Simulation summary

Formula; Symmetry; Theory; Cu2ZnGeSe4–Cu2ZnGeS4 mixing energy (I-42m endmembers as reference) [meV atom⁻¹]
Cu2ZnGeSe2S2; C2, no. 5; LDA; 0.862